Computed values

When chalcopyrite cadmium silicon diarsenide is calculated with r2SCAN+D3, the static dielectric constant κ is 13.6.

When yttrium platinum antimonide (YPtSb) in F-43m, no. 216 is calculated with LAK, the formation energy is -1.30 eV/atom.